Calculated properties

Compound	Case	Method	Remark	Result
Ga vacancy near the GaN(0001)/Al2SiO5 interface	4.1 Å into the GaN from interface 2, the N face, (000-1), of GaN against Al2SiO5, at a site bonded to 4 N	TASK	one site in one model; a nearby site is lower; a lower state of another sort isn't counted; the same calculation in HSE06 missed its lab check	effective correlation energy U (negative for negative-U behavior), charge state -2 0.41 eV
gas-phase reaction MoOF4 + Si(OSiH3)3 → MoF4 + Si(O)(OSiH3)3	second reactant: a molecular model of an E′ centre, which is a threefold Si with an unpaired electron; surface modeled: silica	PBE0-D3(BJ) on a saddle from the learned potential OrbMol-v2	not checked against measurements; DFT didn't confirm this saddle	transition-state electronic energy relative to the separated reactants (doublet path, step 2 of 2) 96.8 kJ/mol